Computed values

HSE06 ΔSCF on r2SCAN+rVV10 geometries predicts that a surface O atom (bonded to H and Si, and to W of the adsorbate; donating an H bond to O; 0.3 Å below the adsorbate-free surface's top heavy atom) beside the adsorbed product of the step O-WF5* + Si2H6 → O-WHF4* + SiH2(SiH3)F (earlier: WF6 binds at O-H and loses F as HF) on α-cristobalite SiO<sub>2</sub>(101) surface with 4.9 single silanol groups per nm² (adsorbate coverage of 0.61 per nm²) (remark: its lab check passed, but had no case like this; the product may have lower forms) has a BE(O 1s) relative to E<sub>vac</sub> of the surface prior to adsorption (single-line experimental calibration) of 538.73 eV and an O 1s binding energy shift relative to the substrate peak of 0.78 eV.